Calculated properties

BLYP predicts that AgBGaNaO4 (space group I-4) has a mixing energy relative to Ag2GaBO4 and Na2GaBO4 in the I-4 structure of -8.837 meV per atom.